At the LAK with a full core hole on r2SCAN geometries level, an O atom (neighbours Ga at 1.88 Å (which has 4 O), Zn at 1.96 Å (4 O), In at 2.40 Å (6 O), In at 2.41 Å (6 O)) in amorphous InGaZnO4 of low density (5.53 g/cm³) (defect-free, quenched sample 3, 1 eV broadening, energy scale calibrated to ZnO's measured peak) (remark: not checked against measurements; a learned potential made the glass) shows a σ_peak (O K-edge absorption, 1st of 2 peaks) of 1.00 Mb and an O K-edge XAS peak cross-section (peak 2 of 2) of 0.75 Mb.

According to DFT (PBEsol), the migration of a lattice Ti atom into a neighboring V_Ti site in hexagonal Ti5Si3 (P6_3/mcm) (2.56 Å jump with fractional vector 0, 0, 0.5, from the 4d Ti site to an equivalent one) (remark: not checked against measurements; not relaxed in its magnetic state) has a forward hop barrier of 1.58 eV.

At the LAK + Boltzmann transport with a constant relaxation time level, Al4Ca (I4/mmm) (r2SCAN structure) (remark: the same calculation in r2SCAN missed its lab check on Hall coefficients for a constant mean free path; the mean Hall coefficient's sign depends on the scattering that is assumed; so anisotropic that a polycrystal's value can lie far from the mean) shows a low-field ordinary Hall constant at 295 K for a field applied along the a direction (positive if hole-like) of 3.02 ×10⁻¹⁰ m³/C, an ordinary weak-field Hall coefficient at 295 K with the field along the c axis (negative for electron-like carriers) of 0.966 ×10⁻¹⁰ m³/C and a 295 K ordinary Hall coeff. (low field, avg. over directions, − for electrons, + for holes) of 2.33 ×10⁻¹⁰ m³/C.

According to PBEsol on rescaled r2SCAN geometries, a free-standing 0.81 nm diameter [100] nanowire of RuSi (Pm-3m) (12 atoms per repeat, as Ru6Si6) (remark: functionals differ widely on its moments; its moments gain little, and may vanish with more k-points) has a max. site magnetic moment of 0.00 Bohr magnetons.

According to HSE06 hybrid DFT, wurtzite Al0.67Sc0.33N with Zn on 18.8% of the cation sites and compensating vacancies on 6.25% of the N sites (stress-free, one quasi-random Al23Sc16Zn9N45 cell) (remark: this method missed its lab check) has a theoretical band gap (counting any defect levels) of 2.28 eV.

According to HSE06 hybrid DFT, a Si dangling-bond center (•Si≡N3) with its Si replaced by Sb near the interface between SiO2 and the underlying Si3N4 (6.8 Å into the amorphous Si3N4 from interface 1) (remark: one site in one model; the defect moves or rebonds away from this site) has a net spin magnetic moment in charge state -2 of 0.00 Bohr magnetons, a length of the shortest bond formed by the Sb atom, with N, charge state -2 of 2.11 angstrom and a Q(Sb) from IAO analysis, charge state -2 of 0.74 e.

According to rev-vdW-DF2 + harmonic transition-state theory, inward diffusion of O at the Al/Ni-terminated NiAl(110) surface (the most weakly bound atom of an adsorbed layer of 10.0 O atoms/nm² (7 per cell), with the others left on the surface, from its most stable site up to 2.15 Å deep to that 2.15 to 4.3 Å deep) (remark: not checked against measurements) has a common logarithm of the first-order rate constant (s⁻¹) at 200 °C of -1.0, a common logarithm of the first-order rate constant (s⁻¹) at 300 °C of 1.4 and a common logarithm of the first-order rate constant (s⁻¹) at 400 °C of 3.1.

At the rev-vdW-DF2 level, solid C2H10BN (SMILES [BH3-][NH+](C)C) (molecular crystal, space group P21/c, 4 formula units per primitive cell) shows a mass density of 0.838 g/cc, a lattice repeat distance along the unique axis of 5.755 angstrom and a lowest zone-center optical phonon frequency of 35 1/cm.

According to DFT (PBEsol), a lone Mo adatom on the Zr-alloyed Ta(110) surface, with Zr in 25% of top-layer sites (remark: not checked against measurements; the added element's arrangement is assumed) has a surface migration energy by the hopping mechanism, easiest direction of 1.384 eV.

At the CCSD(T)//PBE0-D3(BJ) level, the gas-phase reaction HfCl4 + H2O → HfCl3(OH) + HCl (remark: not checked against measurements) shows an enthalpy change of the reaction at 298 K of 6.7 kJ/mol.

At the PBEsol on rescaled r2SCAN geometries (VASP) level, Te on Sb's site at the intrinsic stacking fault on (111) in AlSb (F-43m) (charge +1) (remark: not checked against measurements; uncertain by about 0.005 eV from the potential step across the fault) shows a dopant segregation energy at the site closest to the fault plane, taken from the side of the polar fault with the lower dopant energy, negative values meaning segregation is favored of -0.007 eV.

At the r2SCAN+rVV10 level, AlN (wurtzite), B content 12.5% and Gd content 12.5% of cation sites (stress-free, one quasi-random Al36B6Gd6N48 cell) shows an effective CN of N of 2.9 and an average bond length lav of N of 1.794 angstrom.